interstitial B at the coincidence interface of NiAl(110) with Si-terminated 3C-SiC(111), minimum-energy site, areal solute density 1/1.16 nm⁻², commensurate 10:14 surface cells, θ = 10.9°, ε(SiC) = 1.4%, -0.6%; r2SCAN meta-GGA (remark: an idealized interface, with no sites tried inside the SiC); solute-to-nearest-C distance for the B solute: 1.67 Å; solute-to-nearest-Ni distance for the B solute: 2.00 Å; solute-to-nearest-Si distance for the B solute: 2.05 Å; solute-to-nearest-Al distance for the B solute: 2.22 Å; Bader charge of the B solute: -0.37 e; V_Voronoi of the B solute: 8.7 Å3